Q: What does transition-state theory on rev-vdW-DF2//r2SCAN+rVV10 give for the reaction RuCpEt(CO)2 → C9H9O2Ru* + H* (by C-H scission; RuCpEt(CO)2 = dicarbonyl(cyclopentadienyl)(ethyl)ruthenium) at a full inhibitor layer of acetic acid (bound by AcOH → C2H3O2* + ½ H2; 7.6 per nm²), less one molecule per cell, on bare ruthenium(0001) (10 Pa gas pressure, 1.57 nm² cell) (remark: not checked against measurements; with estimated vibrations)?
A: The Arrhenius activation energy E<sub>a</sub> with the adsorbed state as initial state, T = 250 °C is 1.14 eV, the lg(k/s⁻¹) for the reaction starting from the adsorbed state, 250 °C is 0.0 and the log10 of the reaction probability per impingement at T = 250 °C is -14.9.